Computed values

According to DD-RSH-CAM, Sb incorporated on the Mo sublattice in 3R-MoS<sub>2</sub> (remark: this method missed its lab check) has a most positive stable charge of 0.00 e and a lowest stable defect charge state of -1 e.
At the DD-RSH-CAM level, Bi incorporated on the Zr sublattice in t-ZrO<sub>2</sub> (remark: this method missed its lab check) shows a most positive stable charge of 1 e and a lowest stable defect charge state of -1 e.
According to r2SCAN with HSE06 band edges, interstitial Na in Ta3N5 (Cmcm) (remark: a lower state may be missing) has a most positive stable charge of 1 e and a lowest stable defect charge state of 0.00 e.
According to HSE06, interstitial Mg in 4H-SiC (P63mc) (remark: a further charge may be stable; a lower state may be missing; this method missed its lab check) has a most positive stable charge of 2 e and a lowest stable defect charge state of 0.00 e.
At the DD-RSH-CAM level, Si on S's site in 2H-WS2 (P63/mmc) shows a most positive stable charge of 0.00 e and a lowest stable defect charge state of -2 e.
According to HSE06, Mo at an interstitial site in corundum (Al<sub>2</sub>O<sub>3</sub>) (remark: a lower state may be missing; the carriers may be the host's own; a charge may not be stable; this method missed its lab check) has a most positive stable charge of 6 e.
According to DD-RSH-CAM, a substitutional Mn dopant in Ge (remark: a further charge may be stable; this method missed its lab check) has a most positive stable charge of 0.00 e.
At the DD-RSH-CAM level, Sr incorporated on the In sublattice in InP (remark: this method missed its lab check) shows a most positive stable charge of 1 e and a lowest stable defect charge state of -1 e.
At the HSE06 level, C on O's site in ferroelectric LiTaO3 (R3c) (remark: a further charge may be stable) shows a most positive stable charge of 4 e and a lowest stable defect charge state of -2 e.
At the r2SCAN with HSE06 band edges level, P incorporated on the Te sublattice in alpha-TeO<sub>2</sub> (remark: this method missed its lab check) shows a most positive stable charge of 1 e and a lowest stable defect charge state of -1 e.
According to DD-RSH-CAM, Mo incorporated on the Si sublattice in sinoite (Si<sub>2</sub>ON<sub>2</sub>) (remark: a further charge may be stable) has a most positive stable charge of 2 e.
According to DD-RSH-CAM, Ni on Ge's site in GeSi3 (P-4m2) (an ordered alloy) (remark: a further charge may be stable; this method missed its lab check) has a most positive stable charge of 0.00 e.
At the r2SCAN with HSE06 band edges level, B on O's site in rhombohedral BaTiO3 (R3m) (remark: a charge may not be stable; a further charge may be stable) shows a most positive stable charge of 5 e.
According to r2SCAN with HSE06 band edges, P at an interstitial site in β-MoSi<sub>2</sub> (P6<sub>2</sub>22) (remark: a lower state may be missing; a further charge may be stable; this method missed its lab check) has a most positive stable charge of 0.00 e and a lowest stable defect charge state of -1 e.
At the DD-RSH-CAM level, Na at an interstitial site in rutile SnO<sub>2</sub> (remark: a lower state may be missing; this method missed its lab check) shows a most positive stable charge of 1 e and a lowest stable defect charge state of 0.00 e.
According to DD-RSH-CAM, Zn incorporated on the La sublattice in hexagonal La<sub>2</sub>O<sub>3</sub> (remark: a further charge may be stable; this method missed its lab check) has a most positive stable charge of 1 e and a lowest stable defect charge state of -3 e.
At the DD-RSH-CAM level, Al incorporated on the C sublattice in Si<sub>2</sub>CN<sub>4</sub> (Aea2) (remark: this method missed its lab check) shows a most positive stable charge of 3 e and a lowest stable defect charge state of -1 e.
According to HSE06, B incorporated on the Se sublattice in monoclinic As<sub>2</sub>Se<sub>3</sub> (4e site, 2-fold As coordination, ⟨d⟩ = 2.41 Å) (remark: a lower state may be missing) has a most positive stable charge of 1 e and a lowest stable defect charge state of -1 e.
At the r2SCAN with HSE06 band edges level, Ta at an interstitial site in zinc blende GeSi (remark: a lower state may be missing; a charge may not be stable) shows a most positive stable charge of 2 e.
At the HSE06 level, Cu incorporated on the Zn sublattice in ZnSe (remark: a further charge may be stable; this method missed its lab check) shows a most positive stable charge of 0.00 e and a lowest stable defect charge state of -1 e.
According to HSE06, Mo at an interstitial site in AlN (remark: a lower state may be missing; a further charge may be stable; the guest may have taken a host atom's site; this method missed its lab check) has a most positive stable charge of 4 e.
According to r2SCAN with HSE06 band edges, Ti incorporated on the Ga sublattice in β-Ga<sub>2</sub>O<sub>3</sub> (C2/m) (Wyckoff letter i, multiplicity 4, bonded to 6 O, mean bond length 2.00 Å) (remark: a further charge may be stable; this method missed its lab check) has a most positive stable charge of 1 e and a lowest stable defect charge state of 0.00 e.
At the HSE06 level, H incorporated on the Te sublattice in alpha-As<sub>2</sub>Te<sub>3</sub> (Wyckoff letter i, multiplicity 4, bonded to 3 As, mean bond length 2.80 Å) (remark: a lower state may be missing; a charge may not be stable; a further charge may be stable; this method missed its lab check) shows a most positive stable charge of 1 e and a lowest stable defect charge state of -1 e.
At the r2SCAN with HSE06 band edges level, Mo incorporated on the Ce sublattice in ceria (CeO<sub>2</sub>) (Fm-3m) (remark: a further charge may be stable) shows a most positive stable charge of 2 e and a lowest stable defect charge state of 0.00 e.